Computed values

the gas-phase dissociative electron attachment e⁻ + GeHEt → GeH + C2H5⁻ was studied in PBE0-D3(BJ)//ωB97X-D3(BJ) (remark: not checked against measurements), where its reaction threshold energy from thermochemistry at 0 K equals 2.85 eV. AuLi$_{2}$Sb (space group F$\bar{4}$3m) (r2SCAN structure) was studied in hybrid DFT (HSE06) (remark: its Fermi surface is small, so slight doping could change this greatly; the lattice has imaginary phonons at 295 K in one or more functionals), where its ρ₀λ product (constant mean free path approximation) equals 476 ×10⁻¹⁶ Ω m². An O atom (bonded to 2 In and 1 Ga; 2.69 Å from the defect) at an O vacancy holding two H (charge 0; as two H on metals; the missing O was bonded to 3 In; nearest metals In at 1.9 Å, In at 2.2 Å, In at 2.3 Å, Zn at 2.9 Å and Zn at 3.2 Å) in amorphous In-Ga-Zn-O (In:Ga:Zn = 4:2:3) was studied in DFT (r2SCAN) (remark: such values missed their lab check; a learned potential made the glass), where its ¹⁷O quadrupole coupling constant (C_Q) equals 5.07 MHz and its electric-field-gradient (EFG) asymmetry η equals 0.51. Within transition-state theory on ωB97M-V//PBE0-D3(BJ), the gas-phase reaction Cd(NEtMe)2 → CdH(NEtMe) + MeN=CHMe (remark: not checked against measurements) is found to have a log10[k∞(200 °C)/s⁻¹] of -5.8, a log10[k∞(300 °C)/s⁻¹] of -2.5 and a log10[k∞(400 °C)/s⁻¹] of -0.1.